DFT results

Mg and Hf co-doped wurtzite AlN (25% and 25% of cation sites, respectively), no applied stress, one quasirandom Al24Mg12Hf12N48 supercell, single-domain homogeneous reversal by way of the h-BN-type structure by r2SCAN+rVV10 -> volume per cation site (at the transition state) 22.95 Å³, c/a ratio (at the transition state) 1.297, calculated band gap (at the transition state) 1.61 eV
Sc-substituted polar orthorhombic ZrO2 with Sc on 6.25% of cation sites and 1.56% of the O sites vacant to compensate it, zero stress, single Zr30Sc2O63 SQS, homogeneous polarization switching via the tetragonal phase by r2SCAN+rVV10 -> volume per cation site (at the transition state) 33.85 Å³, calculated band gap (at the transition state) 4.22 eV